| Crystal | Space group | Method | Remark | Formation energy per atom [eV atom⁻¹] | observed |
|---|---|---|---|---|---|
| YLaSb2Te2 | P4mm, No. 99 | PBEsol | - | -1.22 | - |
| MnPb | P213 | PBEsol | - | 0.53 | - |
| CsMoF3 | Pm-3m, No. 221 | PBE | doubtful: it includes the strain energy of another functional's geometry | -1.74 | - |
| CuSbF4 | R-3m | r2SCAN | - | -1.83 | - |
| Cs2PbSnBr6 | P4/m, No. 83 | RPBE | - | -1.56 | - |
| ordered Ge0.75Si1.25C | P3m1, No. 156 | PET-OMat-S (machine-learned potential) | - | 0.40 | - |
| NbHfGa6 | C2/m, No. 12 | PBEsol | - | -0.41 | - |
| ZrNbMo2 | P2/m, No. 10 | SevenNet-l3i5 (machine-learned potential) | - | 0.02 | - |
| MnFe | Pm-3m | PBEsol | - | 0.08 | - |
| MgNb3 | Fm-3m, No. 225 | PET-OMAD-S (machine-learned potential) | - | 0.24 | - |
| BaCu3Ga4 | P4/mmm, No. 123 | RPBE | - | -0.17 | - |
| Ag3SCl | R3, No. 146 | vdW-DF-cx | - | -0.24 | - |
| B4Si | R-3m | r2SCAN | - | 0.28 | formation enthalpy -86.56 kJ/mol (298 K) |
| SbGaSe2Te | R3m | r2SCAN | doubtful: it includes the strain energy of another functional's geometry | -0.27 | - |
| MgCu | P4mm, No. 99 | vdW-DF2 | - | -0.13 | - |
| GeNiSi | F-43m, No. 216 | PET-OMat-S (machine-learned potential) | - | -0.23 | - |